First-principles data

Crystal; Symmetry; Functional; Remark; Result
Zr₈C₅; R3̄m; r²SCAN; -; bulk resistivity times mean free path along the axis where the product is largest 40.5 ×10⁻¹⁶ Ω m²
GaCuRhMn; F4̄3m; r²SCAN; -; "avg. Bader vol. (Mn) 10.7 Å³; avg. Bader vol. (Rh) 17.9 Å³; avg. Bader vol. (Cu) 12.5 Å³; avg. Bader vol. (Ga) 12.6 Å³"
GaCu₃Pt₂; C2/c; r²SCAN; -; N(E_F) 0.27 per eV per atom
LaScPt2Si2; P-3m1; r²SCAN; -; "total DOS at the Fermi energy calculated with SOC 0.34 per eV per atom; cohesive energy with SOC 5.82 eV per atom"
Rb3AgGe4; Pmmn; r²SCAN; -; "number of 4p electrons per germanium atom in filled states 3.0; occupied Ge 4p band center relative to the valence band maximum -1.83 eV"
MnCsP; P4/nmm; r2SCAN+rVV10; -; "dE_g/dP -130 meV/GPa; theoretical hydrostatic deformation potential of the gap (dE_g/dlnV) 3.00 eV; theoretical hydrostatic deformation potential of the lowest direct gap (dE/d ln V) 3.00 eV; volume scaling exponent of the magnetic moment 0.15; inverse volume compressibility 23.0 GPa"
PuCe₃Ca₂N₆; C2/m; r²SCAN; -; "number of 5d electrons per cerium atom in filled states 1.6; mean energy of the filled cerium 5d states measured from the Fermi level -3.04 eV; number of 4f electrons per cerium atom in filled states 1.0; mean energy of the filled cerium 4f states measured from the Fermi level -1.43 eV; number of 6d electrons per plutonium atom in filled states 1.6; mean energy of the filled plutonium 6d states measured from the Fermi level -3.03 eV"
AlCu₄Pd₅; P4/mmm; r²SCAN; -; "interband imaginary permittivity ε″ at 3 eV 9.2; interband imaginary permittivity ε″ at 5 eV 4.8"
Al₂Au₄Cu₃; C2/m; r²SCAN; -; "interband imaginary permittivity ε″ at 0.5 eV 55; interband imaginary permittivity ε″ at 0.75 eV 21; interband imaginary permittivity ε″ at 1 eV 11; interband imaginary permittivity ε″ at 1.25 eV 6.2; interband imaginary permittivity ε″ at 1.5 eV 4.6; interband imaginary permittivity ε″ at 2 eV 7.8"
NaBeB3O6; Pna21; HSE06; -; "theoretical minimum direct band gap 7.20 eV; theoretical E_g^SOC 7.18 eV"
BaVP₂O₈; C2/m; r2SCAN+U; -; valence-band separation E_v1 − E_v2 within the VBM spin channel 0.69 eV
C₁₆H₁₀F₂N₂; P2₁/c; r2SCAN+rVV10 shifted to the HSE06 gap; -; "principal refractive index at 589 nm (15° from a) 1.60; n_b(589 nm) 2.00; refractive index (589 nm, 13° from c) 2.36"
Hf4InGe7; I-4m2; r²SCAN; -; atomic volume 18.2 Å^3/atom
C₁₁H₁₁N₅O₄; P1̄; HSE06; -; "theoretical minimum direct band gap 3.48 eV; theoretical E_g^SOC 3.48 eV"
ordered La₃IrTe₀.₅Se₁.₅; C2/m; r2SCAN+rVV10; -; atomic volume 29.0 Å^3/atom
V3RhN; Pm-3m; r²SCAN; -; net magnetic moment μ 0.00 μB/atom
Na2PaBr6; P-31c; r2SCAN+rVV10; -; formation energy from the elements -1.75 eV per atom
Ba3BiRuIrO9; Cc; r²SCAN; -; "largest sphere-integrated spin magnetic moment 1.16 μ_B; energy difference E_non-AM − E_AM between the most stable non-altermagnetic and altermagnetic orders -14 meV per magnetic atom"
CoZrHf; Fddd; r²SCAN; -; "number of 5d electrons per hafnium atom in filled states 3.1; mean energy of the filled hafnium 5d states measured from the Fermi level -1.79 eV; number of 4d electrons per zirconium atom in filled states 3.1; mean energy of the filled zirconium 4d states measured from the Fermi level -1.79 eV; number of 3d electrons per cobalt atom in filled states 7.9; mean energy of the filled cobalt 3d states measured from the Fermi level -1.99 eV"
MoSiP₃O₁₁; R3̄c; HSE06; -; highest Mo on-site moment magnitude within atom-centered spheres 1.78 μ_B
CaGeI₄; C2/m; r2SCAN+rVV10; -; atomic volume 37.9 Å^3/atom
ReLiCsCl₆; P312; HSE06; -; theoretical band gap E_g 3.13 eV
beta″-Al₃Mg; -; r²SCAN; -; "interband imaginary permittivity ε″ at 0.5 eV 70; interband imaginary permittivity ε″ at 0.75 eV 100; interband imaginary permittivity ε″ at 1 eV 88; interband imaginary permittivity ε″ at 1.25 eV 35; interband imaginary permittivity ε″ at 1.5 eV 26; interband imaginary permittivity ε″ at 2 eV 38"
Ni₁₄WNb; P4/mmm; r²SCAN; -; spin contribution to the total magnetic moment with SOC 3.88 μB per formula unit
ZrSc₂LaO; P4/mmm; r²SCAN; -; "plasma energy ħω_p 3.37 eV; √⟨v_F²⟩ 2.81 ×10⁵ m/s; interconnect figure of merit ρλ 14.2 ×10⁻¹⁶ Ω m²; minimum plasma frequency 3.04 eV; maximum plasma frequency 3.52 eV; product of resistivity and electron mean free path along the most favourable axis 13.8 ×10⁻¹⁶ Ω m²"
BaIr2In9; P6/mmm; r²SCAN; -; "absorption cross section per unit volume of a small sphere in water from 400 to 700 nm 13 μm²/μm³; absorption cross section per unit volume of a small sphere in water from 700 to 1350 nm 2.5 μm²/μm³"
Ag₂Ni₁₅La₂; R3̄m; r²SCAN; -; "mean net atomic charge of La from Bader analysis 1.50 e; mean net atomic charge of Ni from Bader analysis -0.19 e; mean net atomic charge of Ag from Bader analysis -0.11 e"
Sn₄RuBa; I4/mcm; r²SCAN; -; mean interband ε″ (800–2500 nm) 25
Ca2FeRhO6; P-1; HSE06; -; "highest Fe on-site moment magnitude within atom-centered spheres 3.95 μ_B; highest Rh on-site moment magnitude within atom-centered spheres 0.99 μ_B; highest O on-site moment magnitude within atom-centered spheres 0.21 μ_B"
U₂PbSrO₈; R3̄m; r²SCAN; -; "DOS effective mass m_d* of the conduction band 14 m_e; effective conduction band density of states (300 K) 1.3e+21 cm⁻³; CB1–CB2 separation 0.00 eV; hole effective mass m_p* 1.8 m_e; valence band DOS mass 4.0 m_e; 300 K effective density of valence-band states N_V 2e+20 cm⁻³"
La2GaAl5; Amm2; r²SCAN; metallic, and in good metals electrons carry most of the heat; "bulk-to-shear modulus ratio 1.53; longitudinal sound velocity 5.23 km/s; transverse wave speed c_T 3.09 km/s; average sound speed v_avg 3.42 km/s; characteristic Debye temperature Θ 362 K; minimal lattice thermal conductivity (k_min) 0.80 W/m-K"
In₅CuS₈; C2; r²SCAN; -; K_0 35 GPa